Simulation summary

compound  case  functional  remark  result
Sc in place of one Ir atom in the top plane of the Ir(100) surface  -  rev-vdW-DF2  the real surface reconstructs, unlike this one  height of Sc above the clean surface's top atoms 0.42 Å; displacement of Sc from the lattice site 0.42 Å; distance from Sc to the nearest Ir 2.82 Å; Bader charge of Sc 1.50 e; largest displacement of a host atom 0.06 Å
Sc_Zr in ZrSi2(021) (Si-terminated, site depth 1.1 Å)  c < a < b setting  rev-vdW-DF2  -  height of Sc above the clean surface's top atoms -0.97 Å; displacement of Sc from the lattice site 0.12 Å; distance from Sc to the nearest Si 2.73 Å; Bader charge of Sc 1.39 e; largest displacement of a host atom 0.05 Å